Calculated properties

one In atom on free-standing monolayer 1T-SnS2 with one S vacancy in the upper face, at its deepest site by r2SCAN+rVV10 → height above the sheet's mid-plane -0.92 Å, Bader charge of In 1.33 e, Hirshfeld moment of In 0.01 μB, net spin moment 1 μB, shortest In-S distance 2.43 Å
bixbyite In₂O₃ (Ia-3), H interstitial defect complexed with the O self-interstitial (Hᵢ–Oᵢ), charge -1, C3 symmetry, local vibrational mode: the 3rd highest of 5, 2-fold degenerate by r2SCAN → share of the mode's kinetic energy (on an O 2.43 Å from the defect's O, the higher in share of 2 such) 0.24, share of the mode's kinetic energy (on an O 2.43 Å from the defect's O, the lower in share of 2 such) 0.24, share of the mode's kinetic energy (on an O 2.42 Å from the defect's O) 0.22, share of the mode's kinetic energy (on the defect's O) 0.13, share of the mode's kinetic energy (on the defect's H) 0.02
non-crystalline InGaZnO₄ formed by cooling at 270 kelvin per picosecond, O atom (bonded to 1 In and 2 Ga; 1.98 Å from the defect) at interstitial H (charge -1; as a hydroxyl; nearest metals In at 2.6 Å, In at 2.7 Å, Ga at 2.8 Å, In at 2.8 Å and In at 3.0 Å) by r2SCAN (remark: not checked against measurements; a learned potential made the glass; metals trap two of the electrons, and in HSE06 such forms are almost never as stable as charge +1; includes a lasting rearrangement of the glass; without the cell's charged background, about 0.2 eV higher per unit of positive charge; with the core hole its sign may differ) → initial-state O 1s binding-energy shift (relative to its element's mean in the defect-free film) 0.43 eV, initial-state O 1s binding-energy shift (relative to the same atom without the defect) 0.14 eV
sublimation Ga2(tBu)4(C2H4N)2(s) → Ga2(tBu)4(C2H4N)2(g) (C2H4N has SMILES [CH-]=NC), molecular crystal, space group P21/c, 2 formula units per primitive cell by r2SCAN-D4//rev-vdW-DF2 (remark: the same calculation in rev-vdW-DF2 missed its lab check on differences between like compounds) → static sublimation energy (no vibrations) 121.8 kJ/mol, sublimation enthalpy at 298 K (estimated as the static energy minus 2RT) 116.8 kJ/mol, D4 dispersion part of the static sublimation energy 83.4 kJ/mol
V_O + 2 F near the amorphous SiO₂/amorphous InGaZnO₄ interface, model 2, 0.5 Å into the amorphous InGaZnO4 from interface 2 by HISS (remark: one site in one model; the defect moves or rebonds away from this site; a lower structure may be missing; not checked against measurements) → passivation reaction energy (negative if exothermic) exchanging atoms with F2 molecules (Fermi level at mid-gap of amorphous InGaZnO4) -5.24 eV, passivation reaction energy (negative if exothermic) from 2 HF, releasing H2 (Fermi level at mid-gap of amorphous InGaZnO4) 0.84 eV
cyclo[CH₂CH₂CH₂CH₂CH₂]* + * → cyclo[CH₂CH₂CH₂CH₂CH]* + H* over Mo(321) by harmonic transition-state theory on rev-vdW-DF2 (remark: this method missed its lab check on barriers) → log10 of the forward rate constant in s⁻¹ (200 °C) 10.6, log10 of the forward rate constant in s⁻¹ (300 °C) 11.0, log10 of the forward rate constant in s⁻¹ (400 °C) 11.2, log10 of the backward rate constant in s⁻¹ (300 °C, per site at unit coverages) 1.1, log10 of the reaction probability per collision from the gas (300 °C) -0.5
gas-phase dissociation Se(SiMe3)Cl → Se(SiMe3) + Cl by r2SCAN-D4//ωB97X-D3(BJ) (remark: not checked against measurements) → bond dissociation energy at 0 K 2.64 eV
clean m-HfO₂(-111), C atom (bonded to 3 F and C; one of 2 alike) of intact adsorbed hexafluoroacetylacetone (enol), coverage 0.76 per nm² by r2SCAN on r2SCAN+rVV10 geometries (remark: at best metastable, as a reacted form is lower) → Bader charge of C (ground state) 1.85 e, Bader charge of C (with the core hole, counting its charge) 0.92 e, adsorbate's gain of Bader electrons with the core hole (which overstates the charge transfer) 0.18
thermal atomic layer deposition of TiSi₂ on the Si-terminated (111) surface of C54-TiSi₂ by sequential exposure to Ti(CH₃)Cl₃, SiCl₄ and H₂, doses: 10 Pa for 2 s then 100 Pa for 10 s then 100 Pa for 10 s, with 5 s purges by a mean-field microkinetic model on r2SCAN+rVV10//rev-vdW-DF2 (worse than guessing on published processes) (remark: this model missed its lab check; the model has no sink for the precursor's carbon, so any that stays limits growth; saturation is unsure, as dense layers rebuild the surface; no growth of TiSi2, with solid TiC favoured; that may be false, as this functional puts deposition too far uphill) → net Si growth per cycle (300 °C) -0.0068 atoms/nm², net Ti growth per cycle (300 °C) 0.00 atoms/nm²
gas-phase reaction SiCl3OCH(CH3)2 → SiCl3OCHCH3 + CH3 by r2SCAN-D4//PBE0-D3(BJ) (remark: not checked against measurements) → reaction enthalpy at 298 K 335.7 kJ/mol
otherwise adsorbate-free Si(001)-2×1 at −3.0% in-plane strain, reaction GeH3* → GeH2* + H* (decomposition of an adsorbed fragment; the group's H moves to a surface Si atom that is two bonds from its site, and its Ge atom bonds to a surface Si atom that is bonded to its site) at the two atoms of one dimer (Si-GeH3 and Si-H), 2.22 nm² cell by RPBE//r2SCAN+rVV10 (remark: not checked against measurements; a bare dimer is flat rather than buckled in some state; a state with two lone dangling bonds may have a lower, spin-polarized form) → reaction energy 0.37 eV
Ru(CH2CHCHCH2)(PhEt) adsorbed on Ru(0001) precovered with 7.5 H per nm², 1.59 nm² cell, PhEt: ethylbenzene by optB88-vdW//rev-vdW-DF2 (remark: the same calculation in rev-vdW-DF2 missed its lab check on clean surfaces) → adsorption energy (negative if bound) -3.04 eV, change in adsorption energy from the clean surface (positive if weaker) 0.22 eV
adsorbed F atom on W(110) by optB88-vdW//rev-vdW-DF2 (remark: the same calculation in rev-vdW-DF2 missed its lab check on binding energies) → harmonic free energy of adsorption at 10 Pa (200 °C) -4.06 eV, harmonic free energy of adsorption at 10 Pa (300 °C) -3.85 eV, harmonic free energy of adsorption at 10 Pa (400 °C) -3.65 eV
(101) surface of α-cristobalite SiO₂ with a single-silanol density of 4.9 nm⁻², surface O atom (bonded to H and Si, and to Mg of the adsorbate; level with the adsorbate-free surface's top heavy atom) beside the adsorbed product of the step O-Mg(C5H5)* + NH3 → O-Mg(NH2)* + CpH (earlier: MgCp2 binds at O-H and loses Cp as CpH), coverage 0.61 per nm² by r2SCAN ΔSCF on r2SCAN+rVV10 geometries (remark: its lab check passed, but had no case like this; the product may have lower forms) → core-level O 1s binding energy (from the vacuum level of the adsorbate-free surface, calibrated to one measured line) 539.88 eV, core-level O 1s binding-energy shift (relative to the substrate's own line) 1.90 eV, initial-state part of the O 1s shift (relative to the substrate's own line) 1.34 eV, final-state (screening) part of the O 1s shift (relative to the substrate's own line) 0.56 eV
gaseous HfCl3(OPh), name: trichloro(phenoxo)hafnium by binary-encounter-Bethe (BEB) theory on Hartree-Fock orbitals with an ωB97M-V threshold (remark: not checked against measurements; Hartree-Fock's electronic state may differ from DFT's) → electron-impact ionization rate coefficient (Maxwellian electrons, kT = 2 eV) 5.6e-16 m³/s, electron-impact ionization rate coefficient (Maxwellian electrons, kT = 3 eV) 4.5e-15 m³/s, electron-impact ionization rate coefficient (Maxwellian electrons, kT = 5 eV) 3.1e-14 m³/s, electron-impact ionization rate coefficient (Maxwellian electrons, kT = 10 eV) 1.7e-13 m³/s
V_N near the Si₄O₅N₂/Si(001) interface, 4.1 Å into the amorphous Si4O5N2 from interface 1, at a site bonded to 3 Si by HSE06 (remark: one site in one model; a metastable level; the defect moves or rebonds away from this site; this method missed its lab check) → transition level above valence band of Si (0/-1) 0.73 eV, transition level below conduction band of Si (0/-1) 0.39 eV, transition level above valence band of amorphous Si4O5N2 (0/-1) 3.10 eV, transition level below conduction band of amorphous Si4O5N2 (0/-1) 2.90 eV